We ran DFT-PBEsol on N substituting for O (next to 1 Ge, 1 Si and 1 Ti) in SnGeTiSiO8 (Imm2) (1 in 24) and found that its calculated max. energy gap near EF is 0.931 eV and its calculated energy gap between occupied and unoccupied states is 0.931 eV.